Calculated properties

Ge7S3SeTe3 (P1), Cu on the Ge site (next to 1 S and 2 Se), 1 of 14 replaced by DFT-HSE06 => calculated E_LUMO − E_HOMO 0.000 eV
Co2WSi3 (P-4m2), neutral W vacancy, 24-atom cell by DFT-HSE06 => calculated E_LUMO − E_HOMO 0.000 eV
W2Mo2S3Te5 (P3m1), Cl on the S site (site 3 of 3), 1 of 12 replaced by DFT-HSE06 => calculated E_LUMO − E_HOMO 0.000 eV
Hf4ZrS2Se8 (P3m1), Sc on the Hf site (site 4 of 4), 1 of 12 replaced by HSE06+D3(BJ) => calculated E_LUMO − E_HOMO 0.000 eV
InAl4BAs6 (P3m1) by DFT-HSE06 => calculated E_LUMO − E_HOMO 0.308 eV
InTe (I4/mcm), Gd on the In site (4-fold site), 1 of 16 replaced by DFT-HSE06 => calculated E_LUMO − E_HOMO 0.000 eV
pyrochlore Ca2Nb2O7, Mo on the Nb site, 1 of 8 replaced by B3LYP => calculated E_LUMO − E_HOMO 1.924 eV, total spin moment ms of the cell 1 μB, largest on-site spin moment 0.589 μB
LaTaN2O (Pbcm), neutral missing La atom, supercell of 40 atoms by PBE0 (remark: doubtful: the k-mesh, or the interpolation on it, may be too coarse) => calculated E_LUMO − E_HOMO 0.920 eV
Cu3Nb2O8 (P-1), In on the Cu site (site 1 of 2), 1 of 6 replaced by DFT-HSE06 (remark: not the ground state) => calculated E_LUMO − E_HOMO 0.388 eV, total spin moment ms of the cell 4 μB, largest on-site spin moment 0.765 μB
Ga6PAs2Sb3 (P1), neutral missing Ga atom (site 2 of 6), supercell of 24 atoms by DFT-PBEsol => calculated E_LUMO − E_HOMO 0.000 eV
Sn2Ge7Si7 (Pm), Sb on the Sn site (next to 3 Ge and 1 Si), 1 of 4 replaced by DFT (LDA) => calculated E_LUMO − E_HOMO 0.000 eV
Cd5SSe3Te (Cm), neutral antisite S on the Se sublattice (site 2 of 3), supercell of 30 atoms by DFT (LDA) => calculated E_LUMO − E_HOMO 0.000 eV
Mg3Zn4Se7 (R3m), Al on the Zn site (site 3 of 4), 8.33% Al substitution by DFT-HSE06 => calculated E_LUMO − E_HOMO 0.000 eV
VCoSi (R-3m), neutral antisite Si on the Co sublattice (next to 2 Si and 6 V), supercell of 24 atoms by r²SCAN+rVV10 => calculated E_LUMO − E_HOMO 0.000 eV
BaGaGeH (P3m1) by DFT (LDA) => calculated E_LUMO − E_HOMO 0.192 eV
Na4NpO5 (I4/m), Cl on the O site (6-fold site), 1 of 15 replaced by DFT-HSE06 => calculated E_LUMO − E_HOMO 1.344 eV, total spin moment ms of the cell 4 μB, largest on-site spin moment 2.168 μB
Pt4S3Se5, Bi on the Pt site (site 4 of 4) in a sheet, 8.33% Bi substitution by HISS => calculated E_LUMO − E_HOMO 0.845 eV, total spin moment ms of the cell 1 μB, largest on-site spin moment 0.182 μB
InGa3As3Sb (Pm) by rev-vdW-DF2 => calculated E_LUMO − E_HOMO 0.000 eV
Nb2O5 (P-1), Al on the Nb site, 1 of 8 replaced by DFT-HSE06 => calculated E_LUMO − E_HOMO 1.186 eV, total spin moment ms of the cell 2 μB, largest on-site spin moment 1.114 μB
Ga2Al2AsSb3 (Cm) by DFT (LDA) => calculated E_LUMO − E_HOMO 0.000 eV
Sr9Sn3O2 (P-3m1), Bi substituting for Sn (site 2 of 2), 1 in 6 by r²SCAN+SOC => calculated E_LUMO − E_HOMO 0.000 eV
Al7GeC4O4 (R3m), intermediate pair configuration by rMS-RPBEl => calculated E_LUMO − E_HOMO 0.103 eV
YVO4 (I41/amd), Ge substituting for O, 1 in 24 by r²SCAN+rVV10 => calculated E_LUMO − E_HOMO 0.396 eV
ilmenite-type CdSnO3, Y on the Sn site, 1 of 8 replaced by DD-r²SCANH => calculated E_LUMO − E_HOMO 0.000 eV, total spin moment ms of the cell 1 μB, largest on-site spin moment 0.152 μB